Calculated properties

compound & space group & system & theory & remark & result \\
\hline
GaN capped with SiO$_2$ on its polar surfaces & - & N atom (bonded to 1 Si at 1.85 Å and 3 Ga at 1.94 to 2.00 Å; bonded to the added Si; 1.4 Å into the GaN from the interface at the Ga face (0001) of GaN) at a Ga dangling bond (backed by three N) with Si in place of the Ga (charge 0; 0.6 Å into the GaN from the interface at the Ga face (0001) of GaN) in a stack & r2SCAN ΔSCF on HSE06 geometries & atoms' shifts narrowly missed their lab check; one small model of the interface & N 1s core-level shift relative to the mean binding energy inside defect-free GaN -0.25 eV \\
TiB$_2$ & P6/mmm & solute Sn atoms, rich limits set by the pure elements or spontaneous vacancies, ignoring other compounds & PBEsol on r2SCAN geometries & not checked against measurements; may not be converged with the cell's size; this route is in doubt & equilibrium activation energy for diffusion by the interstitial mechanism, relative to its most stable site (Ti-rich limit) 10.20 eV; equilibrium activation energy for diffusion by the interstitial mechanism, relative to its most stable site (B-rich limit) 12.99 eV \\
third TS in the oxidation of the In-N linkage of InCl$_2$(H$_2$O)-NH$_2$ (cluster model of InN) by Br$_2$ in water & - & 3 further explicit waters, etchant at 1 mol/L, multistep oxidation; at this point: In-Br forms & ωB97M-V/SMD//B3LYP-D4 & - & Wiberg bond index (WBI) for the In-N bond to the departing group 0.31; net atomic charge of the indium centre from intrinsic atomic orbitals 1.27 e; IAO charge on the leaving N -0.70 e; Wiberg bond order of the In–Br bond being formed 0.12 \\
GaN & P6$_3$mc & interstitial Cu atom at a perfect basal ⟨a⟩ screw dislocation, Burgers vector 1/3⟨11-20⟩, line along ⟨11-20⟩, core structure: shuffle set, in the middle of a six-membered ring, one defect per 12.7 Å of line & DFT-r2SCAN & not checked against measurements & core-site defect level (+2/+1) above bulk E$_v$ 0.35 eV; core-site defect level (+1/0) above bulk E$_v$ 1.98 eV \\
cubic Y2O3 & Ia-3 & Ni on Y's site, charge 0, spin 1/2, on the Y site with 6 O at a mean 2.28 Å, about Ci symmetry, nucleus: Y with 6 O at 2.24 to 2.33 Å, 3.96 Å from the atom with the most spin, mean of 2 alike & PBEsol on HSE06 geometries & - & integrated spin magnetization in the atom's Voronoi volume 0.000 electrons \\
monoclinic ZrO$_2$ & P2$_1$/c & Ni substituting for Zr, charge -1, spin 1/2, about C1 symmetry, nucleus: O with 3 Zr at 2.10 to 2.21 Å and 1 Ni at 2.17 Å, 2.17 Å from the atom with the most spin & DD-PBE0 on HSE06 geometries & - & ¹⁷O isotropic hyperfine coupling constant -45.8 MHz; ¹⁷O dipolar hyperfine coupling T (A∥ = a$_{iso}$ + 2T) -10.6 MHz; ¹⁷O C$_Q$ -1.70 MHz; integrated spin magnetization in the atom's Voronoi volume 0.061 electrons \\
bare β-Ga2O3(010) & - & F atom (bonded to C; F-C 1.32 Å; one of 3 alike) of intact adsorbed hexafluoroacetylacetone (enol), coverage 0.73 per nm² & r2SCAN on r2SCAN+rVV10 geometries & the surface is metastable, as it has a lower form; at best metastable, as a reacted form is lower; a bond of the surface opens & ground-state Bader charge of F -0.66 e; net Bader charge of the core-ionized fluorine atom, core-hole charge included 0.07 e; change in adsorbate Bader electron population from the ground state to the core-hole state (overestimates electron transfer) 0.14; CLS_max − CLS_min for F 1s over like atoms (initial state) 0.30 eV \\
a shorted capacitor of wurtzite Al0.67Sc0.33N (0001) between Mo(110) electrodes & - & 8 cation planes thick, ordered alloy with zigzag chains of the rarer cation, bcc Mo strained to fit the film, single domain, with 1/3 F added for each outermost cation at its top interface, polarized away from the top interface & r2SCAN+rVV10 & not checked against measurements; an interface reacted & E$_⊥$ in the film (normal to the film plane, negative if opposing P) 1.7 MV/cm \\
rock-salt AlN co-doped with 8.33 at.% Be and 8.33 at.% Si (cation basis) & - & stress-free, one quasi-random Al40Be4Si4N48 cell & r2SCAN+rVV10 & this method missed its lab check & energy above the wurtzite phase 370.0 meV per formula unit \\
NbAl3 & I4/mmm & La migration by the vacancy mechanism, on Al's site, paired with a vacancy of Al, rich limits set by the pure elements or spontaneous vacancies, ignoring other compounds & RPBE on r2SCAN geometries & the same calculation in r2SCAN missed its lab check; diffusion in real samples may be far faster & activation energy for diffusion including vacancy formation in the niobium-rich limit 2.92 eV; activation energy for diffusion including vacancy formation in the aluminum-rich limit 3.48 eV \\
bilayer of WSiGeN4 (N-Si-N-W-N-Ge-N from the bottom) with its upper layer shifted 1/6 of the cell's long diagonal from AbBcBbA AcCbCcA stacking & - & sites lettered from the bottom, anions in capitals, AbBcBbA BaAcAaB is at 1/3 & r2SCAN+rVV10 & not checked against measurements & ΔE relative to AbBcBbA BaAcAaB stacking 60.11 meV per unit cell; vertical distance between the nearest atomic planes of adjacent layers 3.173 Å; Δφ (electrostatic potential in vacuum, above minus below) -1007.4 mV \\
Al(CH$_3$)$_2$Cl* → Al(CH$_3$)$_2$* + Cl*, Al/Cu-terminated η2-CuAl(001), axes b < c < a & - & - & RPBE//rev-vdW-DF2 & this method puts whole depositions too far uphill & ΔE$_{rxn}$ (species adsorbed separately) 0.18 eV \\
Cl-substituted H/4H-SiC(0001) (one H atop each outermost Si, 9.2 H per nm² replaced) & - & reaction H(surface) + HCl(g) → Cl(surface) + H2(g), 0.98 nm² cell & rev-vdW-DF2//r2SCAN+rVV10 & r2SCAN+rVV10 missed its lab check on metals; a rebuilt layer, which a real surface needn't reach; on the hexagonally stacked one of this polytype's two terraces & integral reaction energy at this coverage, averaged from zero coverage -0.65 eV; average reaction energy from 6.1 per nm² to this coverage -0.31 eV \\
amorphous ternary oxide containing indium and zinc in a mole ratio of 1 to 2 & - & O atom (bonded to 1 In and 2 Zn; 3.77 Å from the defect) at interstitial H (charge +1; as a hydroxyl; nearest metals Zn at 2.4 Å, Zn at 2.5 Å, In at 2.7 Å, In at 2.7 Å and Zn at 3.0 Å) & DFT-r2SCAN & not checked against measurements; a learned potential made the glass; without the cell's charged background, about 0.2 eV higher per unit of positive charge; with the core hole its sign may differ & O 1s binding energy shift in the initial-state approximation, relative to the O mean in the pristine film -0.58 eV; initial-state oxygen 1s core-electron binding energy minus that of the same atom without the defect 0.00 eV \\
Nb at an Ni site in a-Ni$_{60}$Nb$_{40}$ & - & mean over sites & DFT-r2SCAN & a learned potential made the glass & net atomic charge of Nb from Bader analysis 0.51 e; volume of the Bader basin of Nb 15.2 Å^3; Nb magmom 0 μ_B; first-neighbour distance of the Nb atom 2.46 Å \\
amorphous ternary oxide containing indium and gallium in a mole ratio of 1 to 2 & - & O atom (bonded to 1 In and 3 Ga; to 1 In and 2 Ga without the defect; 2.74 Å from the defect) at an O vacancy (charge +2; the missing O was bonded to 3 Ga; nearest metals Ga at 1.9 Å, Ga at 2.2 Å, Ga at 2.6 Å, In at 2.8 Å and Ga at 3.1 Å) & HSE06 on r2SCAN geometries & such values missed their lab check; a learned potential made the glass; includes a lasting rearrangement of the glass & C_Q(¹⁷O) 3.43 MHz \\
the reaction CH3CH2OH* → CH3CH2O* + H* on Ru(0001) precovered with 11.8 F per nm² & - & 1.02 nm² cell & rev-vdW-DF2 & not checked against measurements & ΔE$_{rxn}$ (species adsorbed separately) 0.97 eV \\
OH-terminated m-HfO$_2$($\bar{1}$11) (terminal OH: 2.3 nm⁻², bridging OH: 2.3 nm⁻²) & - & O atom (in MoO2; bonded to Mo, and to Hf of the surface) of the adsorbed product of the step O-H* + O-MoO2Cl* → (O)2MoO2* + HCl (earlier: MoO2Cl2 binds at O-H and loses Cl as HCl), coverage 0.76 per nm² & HSE06 ΔSCF on r2SCAN+rVV10 geometries & not checked against measurements; the product may have lower forms & O 1s BE shift (reference: O attached to Mo in MoO$_2$Cl$_2$ vapor) -3.16 eV \\
a-Hf$_2$Si$_2$O$_5$N$_2$ & - & one H2O molecule, at one cell's bottleneck, in a ring of 3 Hf, 2 Si, 1 N and 4 O atoms, centred 1.84 Å from the nearest atom of the undisturbed glass, closest contact H to O 1.45 Å & PBE0-D3(BJ) on r2SCAN+rVV10 geometries & not checked against measurements; a learned potential made the glass; for the intact gas, which may also react with the glass & energy barrier for permeation from the gas phase to the highest saddle point on the most favourable path through the glass 1.50 eV; E$_a$ for diffusion (highest transition state on the easiest route through the glass vs. the most stable site) 2.75 eV \\
HfSiO4 & I41/amd & interstitial Ta & DFT-HSE06 & a lower state may be missing; spin-orbit coupling matters here, and is left out; less sure for a partly filled d or f shell; the host's gap may be too narrow; this method missed its lab check & transition level (+1/−1) above E$_v$ 5.28 eV; transition level (+1/−1) below E$_c$ 1.97 eV; double acceptor level (−1/−2) above E$_v$ 6.28 eV; double acceptor level (−1/−2) below E$_c$ 0.96 eV; transition level (−4/−5) above E$_v$ 6.57 eV; transition level (−4/−5) below E$_c$ 0.67 eV \\
wurtzite Al$_{0.67}$Sc$_{0.33}$N(0001) capacitor with short-circuited W(110) electrodes & - & 8 cation planes thick, ordered alloy with zigzag chains of the rarer cation, bcc W strained to fit the film, abrupt single-domain model, with 1/3 N removed for each outermost cation at its top interface, polarized away from the top interface, planes counted from the interface that the polarization points away from & r2SCAN+rVV10 & not checked against measurements & layer-resolved density of states at E$_F$ for cation layer 7 0.0097 per eV per cation; layer-resolved density of states at E$_F$ for cation layer 8 0.044 per eV per cation \\
Ga3AlP4 & P-43m & C on Ga's site, an ordered alloy & DFT-HSE06 & - & C–P nearest-neighbour bond length for charge +1 1.97 Å; C displacement from the ideal lattice site, charge state +1 0.03 Å; C–P nearest-neighbour bond length for charge -1 1.82 Å; C displacement from the ideal lattice site, charge state -1 0.80 Å \\
corundum (Al$_2$O$_3$) & - & N substituting for O neighboring Zn substituting for Al, charge -1, spin 1/2, about C1 symmetry, nucleus: N with 3 Al at 1.86 to 1.94 Å and 1 Zn at 2.20 Å, part of the defect and with the most spin & r2SCAN on HSE06 geometries & - & ¹⁴N NQCC 6.09 MHz; integrated spin magnetization in the atom's Voronoi volume 0.773 electrons \\
HfZrO$_4$ & Pc & Ga substituting for Hf neighboring W substituting for Hf, polar orthorhombic phase, Hf and Zr in alternate (001) planes, charge -1, spin 1, about C1 symmetry & DD-PBE0 on HSE06 geometries & - & total gallium spin population 0.01 electrons; total hafnium spin population 0.03 electrons; total oxygen spin population 0.41 electrons; total tungsten spin population 1.49 electrons; total zirconium spin population 0.06 electrons \\